| Crystal | Space group | Case | Functional | Remark | Result |
|---|---|---|---|---|---|
| ordered Sn0.125Si0.875C | Pm | (001) in-plane biaxial strain of +0.75% | PET-OMAD-S (machine-learned potential) | - | average volume per atom 11 Å³ per atom |
| MoS3 | - | sheet | LDA | - | me* 1.05 m_e |
| Mo3N4Ti | P-6m2 | uniaxial strain ∥ [11-20]: +0.8% | GGA-PBEsol | - | density of states within about 0.2 eV of the Fermi energy 0.448 states/eV per atom; E_strained − E_unstrained 0.960 meV per atom; uniaxial stress σ (positive in tension) 4.038 GPa |
| CuIn | Imma | - | optB88-vdW | doubtful: it includes the strain energy of another functional's geometry | heat of formation 0.1 eV atom⁻¹ |
| ordered W0.5Mo0.5S0.25Te1.75 | - | sheet | PBE+D3(BJ) | - | calculated band gap 0.0 eV |
| BiLi | P4/mmm | - | r2SCAN+SOC | doubtful | density of states within about 0.2 eV of the Fermi energy 0.334 states/eV per atom |
| K2CaC2O6 | R-3m | -3% biaxial strain in the (0001) plane | mBJ | - | me* 1.29 m_e |
| Ge7Ni16Ti6 | Fm-3m | (110) in-plane biaxial strain of +1.2% | PET-MAD-S 1.6 (machine-learned potential) | - | average volume per atom 13 Å³ per atom |
| Hf3Sn3N8 | R-3m | +1% biaxial strain in the (11-20) plane | PET-MAD-S 1.6 (machine-learned potential) | - | E_strained − E_unstrained 3.356 meV per atom; average in-plane stress (tensile positive) 4.039 GPa |
| CrI3 | - | sheet, isotropic in-plane strain of +0.75% | GGA-PBEsol | - | mean nearest-neighbour distance 2.694 angstrom; vertical height h between the lowest and highest atoms 3.071 angstrom; shortest Cr nearest-neighbour distance 2.694 angstrom; longest Cr–X distance (X = first-shell neighbor) 2.694 angstrom |
| MgTi2O4 | Fd-3m | - | LDA (VWN) | - | density of states within about 0.4 eV of the Fermi energy 0.566 states/eV per atom; highest spin magnetic moment among all atomic sites 0.000 μ_B |
| CGe2Sn3 | I-4m2 | - | GGA-PBEsol | - | average volume per atom 24 Å³ per atom |
| K2TaSbO6 | P4/mmm | +1% uniaxial strain along [110] | GGA-PBEsol | - | me* 0.23 m_e |
| ordered Na0.5Li0.5AlO2 | C2/m | [001], [010] shear strain component = +2.4% | GGA-PBEsol | - | E_strained − E_unstrained 2.154 meV per atom; shear stress 3.245 GPa |
| PbSe2Sn | R-3m | - | GGA-PBE | - | average volume per atom 29 Å³ per atom |
| ordered Sb2S1.5Te1.5 | C2/m | under an applied pressure of 1 GPa | PBE+D3(BJ) | - | longest Sb–X distance (X = first-shell neighbor) 3.044 angstrom; volumetric change -2.548 % |
| TaMoO4 | P21/c | - | r²SCAN | - | total magnetic moment per atom 0.5 Bohr magnetons per atom |
| AlBiO3 | Pmm2 | under an applied pressure of 12 GPa | GGA-PBE | - | volumetric change -13.43 % |
| CuPt | Cmmm | - | GGA-PBE | doubtful | density of states within about 0.2 eV of the Fermi energy 0.459 states/eV per atom |
| B2 AlRu | - | - | PET-OMat-S (machine-learned potential) | without LO-TO splitting | maximum zone-center phonon frequency (no LO-TO splitting) 305 1/cm |
| GaAlB2N4 | P3m1 | +0.75% biaxial strain in the (0001) plane | MACE-MPA-0 (machine-learned potential) | - | average volume per atom 8 Å³ per atom |
| YPb2TaO6 | P4/mmm | at 12 GPa | HSE06@PBE | - | calculated band gap 3.2 eV |
| AlInN3Sc | C2/m | (100) in-plane biaxial strain of -2.4% | SevenNet-l3i5 (machine-learned potential) | - | E_strained − E_unstrained 12.81 meV per atom; average in-plane stress (tensile positive) -7.934 GPa |
| GaIn2N3 | Imm2 | - | r²SCAN | - | lowest zone-center optical phonon frequency (negative if imaginary) 107.4 1/cm |